{"compound": "DyAg4Cd", "space_group": "F-43m", "method": "r2SCAN meta-GGA", "mean atomic volume [A^3/atom]": 19.8}
{"compound": "Mg2ZrN2", "space_group": "P-3m1", "method": "r2SCAN+rVV10", "mean atomic volume [A^3/atom]": 13.6}
{"compound": "NaInSn2", "space_group": "P212121", "method": "r2SCAN+rVV10", "calculated E_gap [eV]": 0.41}
{"compound": "ZnGa2SiAs4", "space_group": "I-42m", "method": "r2SCAN+rVV10", "density [g/cc]": 5.06, "energy above the convex hull of competing phases [meV/atom]": 1, "cohesive energy [eV/atom]": 3.45}
{"compound": "Mg32WPt16Sn15", "space_group": "Fmm2", "method": "r2SCAN meta-GGA", "mean atomic volume [A^3/atom]": 19.4}
{"compound": "ordered Mg0.5Cd0.5GeAs2", "space_group": "I-4", "system": "(103)-oriented surface", "method": "r2SCAN+rVV10", "γ_surf [J/m²]": 0.82}
{"compound": "Ba2CaO3", "space_group": "P-3m1", "method": "HSE06 hybrid DFT", "calculated E_gap [eV]": 3.66}
{"compound": "La2Ni2O5", "space_group": "C2/c", "method": "r2SCAN+U", "mean atomic volume [A^3/atom]": 12.7}
{"compound": "Y2CI2", "space_group": "R-3m", "method": "HSE06+D3", "calculated E_gap [eV]": 1.04}
{"compound": "Y2Be2SiO7", "space_group": "P-421m", "system": "(301) surface", "method": "r2SCAN meta-GGA", "γ_surf [J/m²]": 1.58}
{"compound": "CaZn4O5", "space_group": "P3m1", "method": "r2SCAN+rVV10", "density [g/cc]": 4.98, "energy above the convex hull of competing phases [meV/atom]": 105, "cohesive energy [eV/atom]": 4.18}
{"compound": "Mg5ZnN4", "space_group": "Pmmn", "method": "r2SCAN meta-GGA", "shear modulus G [GPa]": 67, "modulus of elasticity [GPa]": 171}